Computed values

r2SCAN+rVV10 gives an unsupported 6-cation-layer ZrO2 (110) slab cleaved from the tetragonal P42/nmc phase (NH3 adsorbed on both surfaces at 1 per 26 Å² each, indexed to lattice parameters 3.6, 3.6 and 5.2 Å) (remark: not checked against measurements; it may have no barrier to the lower form; sensitive to the arrangement of H; only metastable) an average bond length of NH2 bonded to 2 cations on the surface with the higher vacuum level of 2.33 Å, an average net Bader charge of NH2 with 2 cation neighbors at the higher-vacuum-level surface of -0.63 e, a mean bond distance from O to its 2 nearest-neighbor cations at the surface where the vacuum level is higher of 2.02 Å, a Bader charge averaged over O atoms bound to 2 cations on the face of higher vacuum level of -1.26 e, a mean bond distance from O to its 3 nearest-neighbor cations at the surface where the vacuum level is higher of 2.15 Å and a Bader charge averaged over O atoms bound to 3 cations on the face of higher vacuum level of -1.36 e. r2SCAN+rVV10 predicts that an unsupported 8-cation-layer HfO2 (-101) slab cleaved from the monoclinic P21/c phase (3 NH3 adsorbed on each surface per 35 Å² cell) (remark: not checked against measurements; some molecules are loosely bound and turn easily; sensitive to the arrangement of H) has an average bond length of NH2 bonded to 2 cations on the surface with the higher vacuum level of 2.29 Å, an average net Bader charge of NH2 with 2 cation neighbors at the higher-vacuum-level surface of -0.62 e, a mean Bader charge of NH3 bound to no cations (at the face with the higher vacuum level) of 0.01 e, an average bond distance d_avg on the higher-vacuum-level face for NH3 coordinated by 1 cation of 2.32 Å, an average net Bader charge of NH3 with 1 cation neighbor at the higher-vacuum-level surface of 0.04 e and a mean bond distance from O to its 3 nearest-neighbor cations at the surface where the vacuum level is higher of 2.09 Å. r2SCAN+rVV10 predicts that a vacuum-separated Hf0.5Zr0.5O2 (001) slab containing 6 cation planes and constructed from the non-centrosymmetric orthorhombic structure (space group Pca2_1) (polar axis ∥ c, alternating Hf/Zr planes, 2 NH3 added per face per 26 Å², +/− faces from as-cut P) (remark: not checked against measurements; the film left that phase as it relaxed, and what it became depends on the search) has a d_avg(NH2–cation) for 2-fold coordination at the negative polar surface of 2.19 Å, an avg. Bader partial charge of NH2 (bound to 2 cations, negative polar surface) of -0.57 e, a mean bond length ⟨d⟩ between NH3 and its 1 cation neighbour on the face with negative bound charge of 2.34 Å, an average Bader charge of NH3 coordinated to 1 cation on the negatively polarized surface of 0.04 e, a mean bond distance from O to its 2 nearest-neighbor cations at the surface the polarization points away from of 1.99 Å and a mean Bader charge qB of oxygen with 2 cation neighbours at the negatively polarised face of -1.26 e.